Simulation summary

MgBAsO₅ (space group P3₁21) was studied in HSE12s, where its calculated VBM–CBM gap equals 5.08 eV.

Ga₆Te₂Se₃S (space group P3m1) was studied in HSE06+D3(BJ) (remark: doubtful), where its electron effective mass equals 0.16 m_e.